DFT results

## SrGeS2 (Pmc2_1)
r2SCAN results
shortest Ge–S bond length: 2.28 Å
shortest Sr–S bond length: 2.99 Å

## Ti2Cu2In (P4/mbm)
r2SCAN results
nearest-neighbour Cu–Cu distance: 2.47 Å
shortest Ti–Cu bond length: 2.60 Å
shortest Cu–In bond length: 2.77 Å

## VCr2Ge (Ama2)
r2SCAN results
nearest-neighbour Cr–Cr distance: 2.33 Å
shortest V–Cr bond length: 2.33 Å
shortest Cr–Ge bond length: 2.59 Å

## Cs2Pa2USe6 (C2/m)
r²SCAN+rVV10 results
shortest Pa–Se bond length: 2.90 Å
shortest U–Se bond length: 2.95 Å
shortest Cs–Se bond length: 3.59 Å

## NbCoNi2 (Amm2)
r2SCAN results
nearest-neighbour Ni–Ni distance: 2.46 Å
nearest-neighbour Co–Co distance: 2.47 Å
shortest Co–Ni bond length: 2.47 Å
shortest Nb–Co bond length: 2.55 Å
shortest Nb–Ni bond length: 2.55 Å

## TiNi5Al2 (I4/mmm)
r2SCAN results
shortest Ni–Al bond length: 2.46 Å
nearest-neighbour Ni–Ni distance: 2.53 Å
shortest Ti–Ni bond length: 2.53 Å

## NdH2I (R-3m)
r²SCAN+rVV10 results
shortest Nd–H bond length: 2.31 Å
shortest Nd–I bond length: 3.20 Å

## CsMgVBr6 (C2)
r²SCAN+U+rVV10 results
shortest V–Br bond length: 2.54 Å
shortest Mg–Br bond length: 2.65 Å
shortest Cs–Br bond length: 3.56 Å

## Y2SnSe4 (Cmcm)
r²SCAN+rVV10 results
shortest Y–Se bond length: 2.81 Å
shortest Sn–Se bond length: 2.83 Å

## Ce2P3N7 (C2/c)
r2SCAN results
shortest P–N bond length: 1.58 Å
shortest Ce–N bond length: 2.42 Å

## Zr5Ru4In (P4/mmm)
r2SCAN results
shortest Zr–Ru bond length: 2.80 Å
shortest Zr–In bond length: 3.15 Å

## RhPd4Pt4 (I4/mmm)
r2SCAN results
nearest-neighbour Pt–Pt distance: 2.75 Å
shortest Rh–Pd bond length: 2.76 Å

## InNb4Te8 (Imm2)
r²SCAN+rVV10 results
shortest Nb–Te bond length: 2.71 Å
shortest In–Te bond length: 2.75 Å

## C15H9BF2O3 (P-1)
r²SCAN+rVV10 results
shortest C–H bond length: 1.08 Å
shortest C–O bond length: 1.29 Å
shortest B–F bond length: 1.37 Å
nearest-neighbour C–C distance: 1.37 Å

## Mg2Sn3O8 (C2/m)
r2SCAN results
shortest Mg–O bond length: 1.98 Å
shortest Sn–O bond length: 2.02 Å

## C26H22N4O4 (P-1)
r²SCAN+rVV10 results
shortest H–O bond length: 1.02 Å
shortest C–H bond length: 1.08 Å
shortest C–O bond length: 1.22 Å
shortest C–N bond length: 1.29 Å
nearest-neighbour C–C distance: 1.38 Å

## Y5PtSb2 (Pnma)
r²SCAN+rVV10 results
shortest Y–Pt bond length: 2.82 Å
shortest Y–Sb bond length: 3.12 Å

## NaLiSeO4 (I-4)
r2SCAN results
shortest Se–O bond length: 1.65 Å
shortest Li–O bond length: 1.97 Å
shortest Na–O bond length: 2.32 Å

## Sc2IrAl8 (P4/mmm)
r2SCAN results
shortest Ir–Al bond length: 2.50 Å
nearest-neighbour Al–Al distance: 2.75 Å
shortest Sc–Al bond length: 2.89 Å

## Li2ScCl5 (Cmcm)
r2SCAN results
shortest Li–Cl bond length: 2.40 Å
shortest Sc–Cl bond length: 2.42 Å

## CoPtP (P4/nmm)
r2SCAN results
shortest Co–P bond length: 2.20 Å
shortest Pt–P bond length: 2.27 Å

## Sc2ZrAs (Cmcm)
r2SCAN results
shortest Sc–As bond length: 2.73 Å
shortest Sc–Zr bond length: 2.91 Å

## CuHg2Pt2O6 (C2/m)
r2SCAN results
shortest Cu–O bond length: 2.01 Å
shortest Pt–O bond length: 2.02 Å
shortest Hg–O bond length: 2.67 Å

## Zr3Ti2Co4 (C2/m)
r2SCAN results
shortest Ti–Co bond length: 2.38 Å
nearest-neighbour Co–Co distance: 2.41 Å
shortest Zr–Co bond length: 2.55 Å

## TaAsO4 (Pnna)
r2SCAN results
shortest As–O bond length: 1.81 Å
shortest Ta–O bond length: 1.88 Å

## V6FeIr (Amm2)
r2SCAN results
shortest V–Fe bond length: 2.54 Å
nearest-neighbour V–V distance: 2.54 Å
shortest V–Ir bond length: 2.56 Å

## TaCo4Rh (F-43m)
r2SCAN results
nearest-neighbour Co–Co distance: 2.35 Å
shortest Co–Rh bond length: 2.76 Å
shortest Ta–Co bond length: 2.76 Å

## HfCoZn2 (Pmmn)
r2SCAN results
nearest-neighbour Zn–Zn distance: 2.55 Å
shortest Co–Zn bond length: 2.57 Å
shortest Hf–Co bond length: 2.62 Å

## Sc6IrIn5 (Immm)
r2SCAN results
shortest Sc–Ir bond length: 2.83 Å
shortest Sc–In bond length: 2.98 Å
nearest-neighbour In–In distance: 3.09 Å

## HgPuI2 (R3m)
r²SCAN+rVV10 results
shortest Pu–I bond length: 3.15 Å
shortest Hg–I bond length: 3.84 Å

## HfZr2Co4As4 (Pm)
r2SCAN results
shortest Co–As bond length: 2.32 Å
shortest Hf–As bond length: 2.64 Å
shortest Zr–Co bond length: 2.71 Å

## Mn3FeRh2As3 (Amm2)
r2SCAN results
shortest Fe–As bond length: 2.36 Å
shortest Rh–As bond length: 2.44 Å
shortest Mn–As bond length: 2.61 Å